Calculated properties

Formula; Symmetry; Case; Theory; Result
Sc2PbS4; Pnma; (0 0 1) surface plane; r2SCAN; surface energy 0.53 J/m2
Zn2BaO3; Immm; -; a symmetry test for piezoelectricity; "largest coupling of a longitudinal thickness vibration 0.0 %; largest longitudinal piezoelectric strain coefficient 0.0 pC/N; size of the longitudinal piezoelectric coefficient d along c 0.0 pC/N; largest longitudinal piezoelectric stress coefficient 0.00 C/m²; largest transverse coefficient e31,f of a clamped film 0.00 C/m²; largest longitudinal piezoelectric voltage coefficient 0.0 mV m/N"
Pt4Hf3S14; R-3; -; MPB, on r2SCAN+rVV10 with the gap of HSE06; least pitch of two waveguides at 1310 nm 892 nm
Ni2PdSn4; R-3m; spin-orbit: if heavy; the bands' velocities (r2SCAN, with PBEsol's spin-orbit correction); plasma energy in r2SCAN, with any correction for spin-orbit coupling 6.16 eV
BeMoO4; P3121; -; r2SCAN; "mean linear thermal expansion at 300 K in the full quasi-harmonic approximation by r2SCAN 17.6 10⁻⁶/K; share of the positive part of the expansion at 300 K that modes with a negative Grüneisen parameter cancel, by r2SCAN 4 %"
BiLa; Fm-3m; -; r2SCAN+rVV10; volume 36.4 Å³/atom
RaZrS3; P63/mmc; -; r2SCAN+rVV10; "density 5.25 g/cm³; energy above competing phases 52 meV/atom; cohesive energy 5.46 eV/atom"
AlMn2Na5F12; P-1; -; r2SCAN+U, with HSE06's ε∞; static permittivity 9.8